DFT results

compound	symmetry	functional	result
YPdPtAl	P-3m1	DFT-r2SCAN	nearest-neighbour Pd–Al distance 2.60 Å; nearest-neighbour Pt–Al distance 2.61 Å; nearest-neighbour Y–Pt distance 2.92 Å
CaRu2Zn2C	P4/mmm	DFT-r2SCAN	elastic tensor component C<sub>11</sub> 326 GPa; elastic tensor component C<sub>12</sub> 80.0 GPa; elastic tensor component C<sub>13</sub> 89.0 GPa; elastic tensor component C<sub>33</sub> 171 GPa; elastic tensor component C<sub>44</sub> 49.7 GPa; elastic tensor component C<sub>66</sub> 86.4 GPa
Ba3Ag4Sn4	Immm	DFT-r2SCAN	volume-normalized absorption cross section of a small nanosphere in water (400–700 nm) 22 μm²/μm³; volume-normalized absorption cross section of a small nanosphere in water (700–1350 nm) 8.7 μm²/μm³
CsFe<sub>2</sub>SnBr<sub>8</sub>	P1	r2SCAN+U+rVV10	effective mass of electrons 20.00 m_0